Simulation summary

Task: estimate the r²SCAN result for AlAs [F-43m] (in compression along [110], other stresses relaxed).
Answer: strain perpendicular to both the compression axis and [001] at 0.8% axial shortening 0.0 %, strain perpendicular to both the compression axis and [001] at 2% axial shortening 0.0 %, strain perpendicular to both the compression axis and [001] at 4% axial shortening 0.1 %, strain perpendicular to both the compression axis and [001] at 6% axial shortening 0.1 %, strain perpendicular to both the compression axis and [001] at 8% axial shortening 0.2 % and strain perpendicular to both the compression axis and [001] at 10% axial shortening 0.3 %

Q: What does r²SCAN give for a periodically ordered alloy containing 1 Ag_W per 16 W lattice sites in tungsten [#229] (neutral W₁₅Ag supercell, space group Pm-3m, uniaxial tension along [100], transverse stresses relaxed)?
A: The transverse strain perpendicular to the loading direction and to [010] at 1% tensile strain is -0.3 %, the transverse strain perpendicular to the loading direction and to [010] at 2.5% tensile strain is -0.7 %, the transverse strain perpendicular to the loading direction and to [010] at 5% tensile strain is -1.5 %, the transverse strain perpendicular to the loading direction and to [010] at 7.5% tensile strain is -2.2 %, the transverse strain perpendicular to the loading direction and to [010] at 10% tensile strain is -3.1 % and the transverse strain perpendicular to the loading direction and to [010] at 12.5% tensile strain is -4.0 %.